DFT results

Q: What does rev-vdW-DF2//r2SCAN+rVV10 give for MoO2Cl2 adsorbed on a full inhibitor layer of (dimethylamino)trimethylsilane (bound by SiMe3(NMe2) + H* → SiC3H9* + C2H7N; 2.3 per nm²), less one molecule per cell, on hydroxylated rutile SnO2(110) with terminal and bridging OH at 4.7 and 4.7 per nm² respectively (surface cell area 1.29 nm²) (remark: not checked against measurements; sensitive to the slab's thickness)?
A: The molecular adsorption energy (negative if bound) is -0.58 eV.

Q: What does ωB97M-V//r2SCAN+rVV10 give for the reaction O-H* + Hf(NMe2)4 → O-Hf(NMe2)3* + HNMe2 (Hf(NMe2)4 = tetrakis(dimethylamido)hafnium) at a full inhibitor layer of butyltrihydroxysilane (bound by Si(nBu)(OH)3 + OH* → SiC4H11O3* + H2O; 4.2 per nm²), less one molecule per cell, on amorphous HfO2 with 6.7 OH per nm² (1.19 nm² cell) (remark: not checked against measurements; one patch of a glass that a learned potential made; the inhibitors move aside, over an unknown barrier; the reference layer relaxed to a lower form)?
A: The transition-state energy (relative to the separated reactants) is 1.79 eV, the activation barrier (from the adsorbed state) is 2.84 eV, the shift of the transition-state energy by the inhibitor (inhibited less uninhibited surface, each at its best site) is 3.92 eV, the reaction energy (from the separated reactants to the adsorbed products) is 0.69 eV and the reaction energy (from the separated reactants to the separated products) is 0.05 eV.

Task: estimate the transition-state theory on HSE06-D3(BJ)//r2SCAN+rVV10 result for Mo(CO)6 adsorbed on Ge(100)-(2×1) with H-Ge-Ge-H surface dimers (one H per dimer atom) (surface cell area 1.28 nm²) (remark: not checked against measurements).
Answer: log10 of the rate constant of molecular desorption in s⁻¹ (150 °C) 10.9, log10 of the rate constant of molecular desorption in s⁻¹ (250 °C) 12.0 and log10 of the rate constant of molecular desorption in s⁻¹ (350 °C) 12.7

Q: What does ωB97M-V//r2SCAN+rVV10 give for the reaction O-H* + Cu(hfac)2 → O-Cu(hfac)* + Hhfac (Cu(hfac)2 = bis(hexafluoroacetylacetonato)copper) on methyl-functionalized amorphous SiO2 (model of SiOCH) with 2.8 Si-CH3/nm² and 1.4 OH/nm² (surface cell area 2.90 nm²) (remark: r2SCAN+rVV10 missed its lab check on barriers; one patch of a glass that a learned potential made; the slab may have a lower form)?
A: The activation barrier (from the adsorbed state) is 1.26 eV and the transition-state energy (relative to the separated reactants) is -0.08 eV.

Task: estimate the transition-state theory on optB88-vdW//r2SCAN+rVV10 result for the reaction [C3H5O]* + Ru(tmm)(CO)3 → [C3H5O]Ru(tmm)(CO)2* + CO (Ru(tmm)(CO)3 = tricarbonyl(trimethylenemethane)ruthenium) at a full inhibitor layer of acetone (bound by acetone → C3H5O* + ½ H2; 3.4 per nm²), less one molecule per cell, on pristine TiN(100) (lateral cell area 1.78 nm², under 10 Pa of gas) (remark: not checked against measurements; with estimated vibrations).
Answer: Arrhenius activation energy of the reaction from the adsorbed state (250 °C) 1.39 eV, log10 of the rate constant of the reaction from the adsorbed state in s⁻¹ (250 °C) -0.3, log10 of the reverse rate constant in s⁻¹ (250 °C) 8.9, Arrhenius activation energy of desorption of the gaseous product (250 °C) 0.34 eV, log10 of the rate constant of desorption of the gaseous product in s⁻¹ (250 °C) 12.8 and log10 of the reaction probability per collision (250 °C) -10.8

Task: estimate the transition-state theory on HSE06-D3(BJ)//r2SCAN+rVV10 result for the reaction Ru(acac)3 → Ru(acac)2* + acac* (Ru(acac)3 = tris(acetylacetonato)ruthenium) on hydroxylated ZrO2(-111) in the monoclinic phase, with 4.5 bridging OH/nm² (lateral cell area 1.33 nm², under 10 Pa of gas) (remark: r2SCAN+rVV10 missed its lab check on sticking probabilities; a lower, reacted state exists; with estimated vibrations).
Answer: log10 of the rate constant of the reaction from the adsorbed state in s⁻¹ (250 °C) 2.3

Q: What does transition-state theory on ωB97M-V//r2SCAN+rVV10 give for tricarbonyl(trimethylenemethane)ruthenium adsorbed on a full inhibitor layer of (dimethylamino)trimethylsilane (bound by SiMe3(NMe2) → SiC4H12N* + CH3*; 0.9 per nm²) on bare amorphous Al2O3 (1.11 nm² cell, gas at 10 Pa) (remark: not checked against measurements; one patch of a glass that a learned potential made; with estimated vibrations)?
A: The log10 of the equilibrium fractional coverage by the intact molecule, ignoring reactions (250 °C) is -5.2.

Q: What does r2SCAN+rVV10 give for MoOCl4 adsorbed on pristine NiAl(110) (surface cell area 0.92 nm²)?
A: The change in the cell's dipole moment on adsorption (positive if its positive end points outward) is -0.44 e Å, the change in work function on adsorption is 0.86 eV, the zero-point correction to the adsorption energy is -0.01 eV and the harmonic entropy of adsorption (250 °C, 1 bar) is -176 J/(mol K).

Q: What does transition-state theory on rev-vdW-DF2//r2SCAN+rVV10 give for the reaction Hf(NMe2)4 → Hf(NMe2)3* + NMe2* (Hf(NMe2)4 = tetrakis(dimethylamido)hafnium) at a full inhibitor layer of (dimethylamino)trimethylsilane (bound by SiMe3(NMe2) → SiC3H9* + C2H6N*; 1.3 per nm²), less one molecule per cell, on bare C54-TiSi2(001) slab (lateral cell area 1.57 nm², under 10 Pa of gas) (remark: not checked against measurements; the slab has a lower form; with estimated vibrations)?
A: The Arrhenius activation energy of the reaction from the adsorbed state (250 °C) is 0.51 eV and the log10 of the rate constant of the reaction from the adsorbed state in s⁻¹ (250 °C) is 8.2.

Q: What does optB88-vdW//r2SCAN+rVV10 give for the reaction [C6H5S]* + Hf(NMe2)4 → NMe2* + [C6H5S]Hf(NMe2)3* (Hf(NMe2)4 = tetrakis(dimethylamido)hafnium) at a full inhibitor layer of benzenethiol (bound by PhSH → C6H5S* + ½ H2; 1.9 per nm²) on bare Ru(0001) surface (surface cell area 1.57 nm²) (remark: not checked against measurements)?
A: The reaction energy (from the separated reactants to the adsorbed products) is -0.16 eV.

Task: estimate the transition-state theory on optB88-vdW//r2SCAN+rVV10 result for the reaction Al(iBu)3 → AlC8H18* + C4H8* + H* (in which further bonds part too; Al(iBu)3 = triisobutylaluminium) on bare Cu(111) surface (lateral cell area 1.48 nm², under 10 Pa of gas) (remark: r2SCAN+rVV10 missed its lab check on sticking probabilities; a lower path may exist; other bonds change too).
Answer: log10 of the reverse rate constant in s⁻¹ (250 °C) 1.6

Q: What does transition-state theory on rev-vdW-DF2//r2SCAN+rVV10 give for the reaction O-H* + HfCl4 → O-HfCl3* + HCl at a full inhibitor layer of pyridine (bound by pyridine → C5H4N* + H*; 2.0 per nm²) on native oxide of molybdenum, modeled as amorphous MoO3 with 4.1 OH per nm² (lateral cell area 1.46 nm², under 10 Pa of gas) (remark: not checked against measurements; from a constrained structure, not a true saddle; its electronic state is in doubt; one patch of a glass that a learned potential made; with estimated vibrations)?
A: The Arrhenius activation energy of the reaction from the adsorbed state (250 °C) is 0.76 eV and the log10 of the rate constant of the reaction from the adsorbed state in s⁻¹ (250 °C) is 5.8.

Q: What does optB88-vdW//r2SCAN+rVV10 give for the reaction O-H* + Ru(EtCp)2 → O-Ru(EtCp)* + EtCpH (Ru(EtCp)2 = bis(ethylcyclopentadienyl)ruthenium) at a full inhibitor layer of acetylacetone (enol) (bound by Hacac + OH* → C5H7O2* + H2O; 2.5 per nm²), less one molecule per cell, on disordered RuO2 layer on Ru(0001), with 3.8 OH per nm² (a model of ruthenium's native oxide) (1.57 nm² cell) (remark: not checked against measurements; from a constrained structure, not a true saddle; its electronic state is in doubt; one patch of a glass that a learned potential made)?
A: The transition-state energy (relative to the separated reactants) is 0.75 eV, the activation barrier (from the adsorbed state) is 2.29 eV and the shift of the transition-state energy by the inhibitor (inhibited less uninhibited surface, each at its best site) is 0.66 eV.

Q: What does rev-vdW-DF2//r2SCAN+rVV10 give for trimethylaluminium adsorbed on a full inhibitor layer of butanethiol (bound by BuSH → C4H9S* + ½ H2; 6.1 per nm²), less one molecule per cell, on bare W(110) surface (surface cell area 1.48 nm²) (remark: not checked against measurements; the reference layer relaxed to a lower form)?
A: The molecular adsorption energy (negative if bound) is -0.38 eV.

Q: What does rev-vdW-DF2//r2SCAN+rVV10 give for the reaction MoCl5 → MoCl4* + Cl* on (0001) surface of cobalt with all fcc hollow sites occupied by hydrogen atoms (surface cell area 0.84 nm²) (remark: not checked against measurements; a product has no bond to the surface, and might desorb)?
A: The reaction energy (from the separated reactants to the adsorbed products) is 0.15 eV.

Q: What does transition-state theory on r2SCAN+rVV10 give for the reaction [C4H9O3P]H* + Ru(EtCp)2 → [C4H9O3P]Ru(EtCp)* + EtCpH (Ru(EtCp)2 = bis(ethylcyclopentadienyl)ruthenium) at a full inhibitor layer of butylphosphonic acid (bound by BuPO3H2 + OH* → PC4H10O3* + H2O; 3.4 per nm²) on amorphous TiO2 with 4.1 OH per 100 Å² of surface (lateral cell area 1.46 nm², under 10 Pa of gas) (remark: not checked against measurements; one patch of a glass that a learned potential made; with estimated vibrations)?
A: The log10 of the prefactor of desorption of the gaseous product in s⁻¹ (250 °C) is 18.9 and the log10 of the rate constant of desorption of the gaseous product in s⁻¹ (250 °C) is 6.1.

Q: What does transition-state theory on HSE06-D3(BJ)//r2SCAN+rVV10 give for the reaction Ge-H* + MoO2Cl2 → Ge-MoO2Cl* + HCl on OH/H-terminated Si0.5Ge0.5(100) (Si-OH and Ge-H on every dimer, alternating from side to side along the row) (lateral cell area 1.22 nm², under 10 Pa of gas) (remark: r2SCAN+rVV10 missed its lab check on sticking probabilities; a lower path may exist; a lower, reacted state exists; one random arrangement of the alloy; other bonds change too; with estimated vibrations)?
A: The log10 of the net rate per site in s⁻¹, ignoring competing reactions (150 °C) is -1.7, the log10 of the net rate per site in s⁻¹, ignoring competing reactions (250 °C) is -1.6, the log10 of the net rate per site in s⁻¹, ignoring competing reactions (350 °C) is -1.4 and the log10 of the net rate per site in s⁻¹, ignoring competing reactions (450 °C) is -1.4.

Task: estimate the r2SCAN+rVV10 result for the reaction MoF4(μ-O)* + H2 → MoHF3(μ-O)* + HF on Si(100)-(2×1), with one H on each dimer atom, carrying the product of MoOF4 → MoOF4* (with new covalent bonds, with further changes of bonds) (surface cell area 1.18 nm²) (remark: other bonds change too; the precursor's own reaction is doubtful).
Answer: length of the new Mo-H bond in the product 1.68 Å

Q: What does optB88-vdW//r2SCAN+rVV10 give for the reaction Ta(NMe2)5 → Ta(NMe2)4* + NMe2* (Ta(NMe2)5 = pentakis(dimethylamido)tantalum) at a full inhibitor layer of bis(dimethylamino)dimethylsilane (bound by SiMe2(NMe2)2 → SiC4H12N* + C2H6N*; 1.3 per nm²), less one molecule per cell, on bare TaN(100) (cubic, distorted) (surface cell area 1.54 nm²) (remark: not checked against measurements; its electronic state is in doubt; the ideal slab's distortion is peculiar to this cell)?
A: The reaction energy (from the separated reactants to the adsorbed products) is -1.84 eV.

Q: What does r2SCAN+rVV10 give for MoO2Cl2 adsorbed on a full inhibitor layer of butanethiol (bound by BuSH + OH* → C4H9S* + H2O; 5.8 per nm²), less one molecule per cell, on hydroxyl-covered hexagonal La2O3(0001) (OH coverage 10.0 nm⁻²) (surface cell area 1.20 nm²) (remark: not checked against measurements; the slab has a lower form; the surface has many forms, and lower ones may exist)?
A: The molecular adsorption energy (negative if bound) is -0.52 eV.

Q: What does r2SCAN+rVV10 give for bis(ethylcyclopentadienyl)ruthenium adsorbed on a full inhibitor layer of aniline (bound by aniline → C6H6N* + ½ H2; 3.0 per nm²), less one molecule per cell, on bare Rh(111) surface (surface cell area 0.99 nm²) (remark: r2SCAN+rVV10's magnetism here may be an artefact)?
A: The shortest distance from the molecule's H to the surface's Rh is 2.30 Å, the height of the precursor's Ru above the undisturbed layer's top heavy atom is 2.7 Å and the net Bader charge of the adsorbed molecule is 0.00 e.

Q: What does transition-state theory on rev-vdW-DF2//r2SCAN+rVV10 give for the reaction [C4H9O3P]H* + HfCl4 → [C4H9O3P]HfCl3* + HCl at a full inhibitor layer of butylphosphonic acid (bound by BuPO3H2 → PC4H10O3* + ½ H2; 4.8 per nm²) on bare Pt(111) surface (lateral cell area 1.67 nm², under 10 Pa of gas) (remark: not checked against measurements; from a constrained structure, not a true saddle; with estimated vibrations)?
A: The Arrhenius activation energy of the reaction from the adsorbed state (250 °C) is 0.71 eV, the log10 of the rate constant of the reaction from the adsorbed state in s⁻¹ (250 °C) is 6.3 and the log10 of the reaction probability per collision (250 °C) is -4.6.

Q: What does transition-state theory on optB88-vdW//r2SCAN+rVV10 give for the reaction MoCl5 → MoCl4* + Cl* at a full inhibitor layer of ethanol (bound by EtOH + OH* → C2H5O* + H2O; 3.4 per nm²), less one molecule per cell, on amorphous WO3 with 4.1 OH per nm² (a model of tungsten's native oxide) (1.46 nm² cell, gas at 10 Pa) (remark: not checked against measurements; a lower path may exist; one patch of a glass that a learned potential made; the top may be a constrained point on the way into the layer; with estimated vibrations)?
A: The log10 of the rate constant of the reaction from the adsorbed state in s⁻¹ (400 °C) is 9.9.